First-principles data

* decomposition of surface-bound CH₂CHCCH to surface-bound CHCHCCH and hydrogen adatom on Ru(10-11): optB88-vdW//rev-vdW-DF2 (remark: the same calculation in rev-vdW-DF2 missed its lab check) forward barrier E_a,fwd, referenced to the adsorbed reactant 0.33 eV, E_TS relative to the gas-phase reactant -3.63 eV
* loss of one O atom from adsorbed MoOF to the Mo(110) surface, leaving MoF* and O*, at a carbon precoverage of 8.9 atoms per nm², supercell area of 1.12 nm²: harmonic transition-state theory on RPBE//rev-vdW-DF2 (remark: the surface itself rearranges; the layer rearranges into a higher form than its reference, and a lower one may exist; the layer has a lower arrangement that the search missed; may include a further rebuilding of the surface) log10 of the backward rate constant in site⁻¹ s⁻¹ at 300 °C and unit coverages 2.7
* one N atom replacing one O atom in amorphous Ga-Zn oxide (Ga:Zn atomic ratio 1:2), at an O site with original Zn–O bond lengths of 1.96, 1.97, 1.99 and 2.00 Å: hybrid DFT (HSE06) (remark: a learned potential made the glass; not checked against measurements, and a related check on crystals missed; one site in one model) V_O filling energy per ½N₂ (charge 0 vacant, -1 occupied, ε_F at the CBM, negative if energy is released) 0.09 eV, V_O filling energy per ½N₂ (charge +2 vacant, -1 occupied, ε_F at the CBM, negative if energy is released) -0.80 eV
* methyl-terminated OSG (SiCOH) with Me/Si ≈ 0.33 (Si₃₀C₁₀O₅₅H₃₀ cell), reaction Si-O + H2O → Si-OH + H-O of one molecule with one Si-O bond, for cleavage of one 1.62 Å bond selected for a low transition-state energy, where the attacked Si has 4 O neighbors and the departing O has 2 Si neighbors, with an Si–O–Si angle of 122°: r2SCAN+rVV10 (remark: not checked against measurements; the glass is a bond-switching model) energy of the pre-reaction complex relative to the gas-phase molecule and the bare glass -0.42 eV
* Pd/Si-terminated Fe2P-type Pd2Si(0001) under a thin melt-quenched Al2O3 layer, layer of 52 atoms per nm², mean of 2 samples, cut with its top layer 1.75 Å above the next (Pd/Si) layer, termination variant 1, 145 Å² surface cell: PBEsol + Boltzmann transport (remark: the same calculation in r2SCAN missed its lab check on pure metals; a learned potential made the layer) degree of diffuse electron scattering, 1 - p (0 when purely specular) 0.621, Δρ·d per surface, thick-film limit 32.15 μΩ cm nm
* bare W(110) surface, reaction C2F3O* → CF3* + CO* at a full inhibitor layer of CF3COOH (bound by CF3COOH → C2OF3* + O* + ½ H2; 3.4 per nm²), surface cell area 1.48 nm²: transition-state theory on optB88-vdW//r2SCAN+rVV10 (remark: r2SCAN+rVV10 missed its lab check on layers' densities and losses; the products may lie far above their lowest places) common logarithm of the rate coefficient for the reverse process (per second) at 250 °C 6.6
* P42/nmc-phase ZrO₂ whose cation sites are 3.12% Ca and whose O sites are 1.56% vacant, the vacancies compensating the dopant, -1% biaxial strain relative to the polar phase's (001) plane, lowest-energy orientation for this phase, one Zr₃₁CaO₆₃ SQS cell: r2SCAN+rVV10 (remark: this method missed its lab check) total energy difference with respect to the Pca2_1 ferroelectric film 13.9 meV per formula unit
* fourth intermediate in the aqueous cleavage of the Si-N bond of Si(NH2)3-NHSiF3 (a cluster model of silicon nitride) by water (helped by H3PO4), 3 further explicit waters, etchant at 1 mol/L, associative path; at this point: adduct: ωB97M-V/SMD//B3LYP-D4 Si–N(leaving group) Wiberg bond index 0.42, central Si atomic charge (IAO) 1.75 e, q_IAO(leaving N) -1.01 e, Si-O Wiberg bond order (new bond) 0.74
* zb-Al₀.₆₇Sc₀.₃₃N:Mg,Ti with Mg on 2.08% and Ti on 2.08% of cation sites, fully relaxed, single Al₃₀Sc₁₆TiMgN₄₈ SQS: DFT (r2SCAN) (remark: the same calculation in HSE06 missed its lab check) calculated band-gap energy (counting any defect levels) 2.98 eV
* cubic silicon [Fd-3m], (111) cleavage, bulk interplanar distance at the cut d = 2.36 Å: PBEsol on rescaled r2SCAN geometries (remark: not checked against measurements) Griffith work of fracture after relaxation in a 1×1 in-plane cell (both fracture surfaces together) 3.27 J/m2, rigid decohesion energy (sum over both surfaces, no relaxation) 3.32 J/m2, σ_max of the rigid traction–separation curve (estimated at the r²SCAN peak position) 21.4 GPa
* Sn + Ba system (two neutral atoms in free space), lowest electronic state found, unrestricted calculation: scalar-relativistic CCSD(T) (remark: unlike r2SCAN's) difference between the numbers of majority- and minority-spin electrons at 0.6 Å 4
* the gas-phase ion-pair formation e⁻ + POI2 → PI2⁺ + O⁻ + e⁻: B2GP-PLYP-D3(BJ)//ωB97X-D3(BJ) (remark: not checked against measurements) thermochemical threshold at 0 K 11.50 eV